{"formula": "Ge-I", "case": "sulfur-vacancy complex (v_Ge–S_Ge), minimum-energy configuration at every charge state", "xc": "DD-r2SCAN", "remark": "the spin is unsure", "lowest principal elastic dipole moment at charge 0 (positive sign: defect expands the lattice) [eV]": -10.9, "intermediate eigenvalue of the elastic dipole tensor in charge state 0 (positive for lattice expansion) [eV]": -10.9, "largest principal value of the elastic dipole tensor in charge state 0 (positive for lattice expansion) [eV]": 1.1}